[MACE-MPA-0+D3(BJ) (machine-learned potential)] Ga2In4P3Sb3 in P1, #1, Ge replacing In (site 2 of 2), on 1 of 8 sublattice sites: substitution energy = 0.78 eV